WC predicts that Rb2CdF2I2 (I4/mmm) has a softest optical mode frequency at q = 0 (negative if unstable) of 37.25 cm⁻¹.
hybrid DFT (HSE06) gives Cs2SrCaH6 (No. 225) a softest optical mode frequency at q = 0 (negative if unstable) of 54.72 cm⁻¹.
DFT (PBEsol) predicts that Rb2CdF2Cl2 (No. 139) (under 1.5 GPa pressure) has a softest optical mode frequency at q = 0 (negative if unstable) of 54.22 cm⁻¹, an average high-frequency dielectric constant of 2.754, an orientationally averaged refractive index in the long-wavelength limit of 1.660 and an optical birefringence (extraordinary minus ordinary) of 0.059.
SevenNet-0+D3(BJ) (machine-learned potential) gives CdHgS2 (I-42d) a softest optical mode frequency at q = 0 (negative if unstable) of 26.59 cm⁻¹.
DFT (PBEsol) gives Mg2Cd4TeSSe4 (No. 12) a softest optical mode frequency at q = 0 (negative if unstable) of -39.82 cm⁻¹.
hybrid DFT (HSE06) predicts that Pt3Cd (No. 123) has a softest optical mode frequency at q = 0 (negative if unstable) of 70.81 cm⁻¹.
DFT (PBEsol) gives NH4I (No. 44) a softest optical mode frequency at q = 0 (negative if unstable) of -74.53 cm⁻¹, an average high-frequency dielectric constant of 2.935 and an orientationally averaged refractive index in the long-wavelength limit of 1.713. When NH4I (phase not stated) is measured, the refractive index is 1.7031 (at 589 nm, cubic).
rVV10 gives WSn3S5Se3 (No. 6) a softest optical mode frequency at q = 0 (negative if unstable) of 38.39 cm⁻¹.
optPBE-vdW predicts that tetrataenite (NiFe) ([100] axis strained uniaxially by +3%) has a softest optical mode frequency at q = 0 (negative if unstable) of 194.6 cm⁻¹.
DFT (r2SCAN) gives AlBP2 (No. 156) (fixed GaBP2 cell) a softest optical mode frequency at q = 0 (negative if unstable) of 84.43 cm⁻¹.
DFT (r2SCAN) gives NaAg2InCl6 (No. 146) (under biaxial strain of -1.5% in the (0001) plane) a softest optical mode frequency at q = 0 (negative if unstable) of 41.16 cm⁻¹, an average high-frequency dielectric constant of 3.377 and an orientationally averaged refractive index in the long-wavelength limit of 1.838.
DFT (r2SCAN) gives MgHgZn3S5 (No. 160) a softest optical mode frequency at q = 0 (negative if unstable) of 27.08 cm⁻¹, a lattice thermal conductivity at 300 K, averaged over x, y and z of 3.203 W m⁻¹ K⁻¹, a κ_lat ⊥ c at 300 K of 4.355 W m⁻¹ K⁻¹ and a lattice thermal conductivity (κxx + κyy + κzz)/3 at 300 K with one isotope per element of 3.338 W m⁻¹ K⁻¹.
DFT (PBEsol) predicts that wurtzite indium monoantimonide (shear strain of +1.8% between the [1-100] and [0001] directions) has a softest optical mode frequency at q = 0 (negative if unstable) of 28.09 cm⁻¹.
HSE12s predicts that SrAg2Ga2 (No. 139) has a softest optical mode frequency at q = 0 (negative if unstable) of 31.54 cm⁻¹.
hybrid DFT (HSE06) gives NaLi2As (No. 160) a softest optical mode frequency at q = 0 (negative if unstable) of 98.43 cm⁻¹.
hybrid DFT (HSE06) predicts that Mn2FePb (No. 216) (remark: not the ground state) has a softest optical mode frequency at q = 0 (negative if unstable) of 95.31 cm⁻¹.
DFT (PBEsol) gives GaGe2Bi (No. 122) (remark: metallic, and in good metals electrons carry most of the heat; the lattice part leaves out scattering by electrons, so may be too high) a softest optical mode frequency at q = 0 (negative if unstable) of 42.31 cm⁻¹, a lattice thermal conductivity at 300 K, averaged over x, y and z of 9.489 W m⁻¹ K⁻¹, a κ_lat ⊥ c at 300 K of 9.638 W m⁻¹ K⁻¹, a c-axis κ_lat at 300 K of 9.191 W m⁻¹ K⁻¹ and a lattice thermal conductivity (κxx + κyy + κzz)/3 at 300 K with one isotope per element of 9.612 W m⁻¹ K⁻¹.
DFT (r2SCAN) gives MgCdVO4 (No. 8) a softest optical mode frequency at q = 0 (negative if unstable) of 82.14 cm⁻¹.
PET-OMat-S (machine-learned potential) predicts that Fe2Rh (No. 227) has a softest optical mode frequency at q = 0 (negative if unstable) of 138.0 cm⁻¹.
DFT (PBEsol) gives PtS (P42/mmc) (-1.5% uniaxial strain along [100]) a softest optical mode frequency at q = 0 (negative if unstable) of 107.3 cm⁻¹.
HISS+SOC gives ZrRu3B (No. 221) a softest optical mode frequency at q = 0 (negative if unstable) of 172.4 cm⁻¹.
DFT (PBEsol) gives Sr2PdTeO6 (No. 12) a softest optical mode frequency at q = 0 (negative if unstable) of 111.5 cm⁻¹, an average high-frequency dielectric constant of 5.064, a lattice thermal conductivity at 300 K, averaged over x, y and z of 7.086 W m⁻¹ K⁻¹, a lattice thermal conductivity (κxx + κyy + κzz)/3 at 300 K with one isotope per element of 7.123 W m⁻¹ K⁻¹ and an orientationally averaged refractive index in the long-wavelength limit of 2.250.
DFT (PBEsol) predicts that alpha-PbO2 (Pbcn) (-1% uniaxial strain along [100]) has a softest optical mode frequency at q = 0 (negative if unstable) of 78.29 cm⁻¹.
DFT (r2SCAN) gives TiMnNiAl (No. 216) a softest optical mode frequency at q = 0 (negative if unstable) of 259.9 cm⁻¹.
HSE06+D3(BJ) predicts that InAl3S4 (No. 186) has a softest optical mode frequency at q = 0 (negative if unstable) of 17.58 cm⁻¹.
DFT-LDA gives Se (C2/m) (at 4 GPa) (remark: doubtful) a softest optical mode frequency at q = 0 (negative if unstable) of -70.26 cm⁻¹.
PET-OMat-S (machine-learned potential) gives Hf2Co (No. 140) a softest optical mode frequency at q = 0 (negative if unstable) of 77.67 cm⁻¹.
DFT (PBEsol) gives La2B2O4SeS (No. 8) a softest optical mode frequency at q = 0 (negative if unstable) of 51.17 cm⁻¹, an average high-frequency dielectric constant of 4.001 and an orientationally averaged refractive index in the long-wavelength limit of 2.000.
DFT (r2SCAN) predicts that Ti2PtNiGe2 (No. 160) ([0001] axis strained uniaxially by +1%) has a softest optical mode frequency at q = 0 (negative if unstable) of 111.8 cm⁻¹, an average high-frequency dielectric constant of 19.29 and an orientationally averaged refractive index in the long-wavelength limit of 4.392.
DFT-LDA gives Sb2S2Se (No. 166) (remark: doubtful: it relaxed to a cell whose proportions differ from the given one's by over 8%) a softest optical mode frequency at q = 0 (negative if unstable) of 63.97 cm⁻¹.
SevenNet-l3i5 (machine-learned potential) gives NbTaMo4 (Cmm2) a softest optical mode frequency at q = 0 (negative if unstable) of 37.65 cm⁻¹.
SevenNet-0 (machine-learned potential) gives MgSc2CAs (No. 123) (fixed MgSc2CSb cell) a softest optical mode frequency at q = 0 (negative if unstable) of -80.94 cm⁻¹.